Y₂Sc₄InGaN₈ (space group Pm, #6) by DFT (PBEsol) (remark: doubtful) → mean electron effective mass 0.35 m_e
Al₃P₂As (space group Cm, #8) by DFT (PBE) (remark: doubtful) → mean electron effective mass 0.33 m_e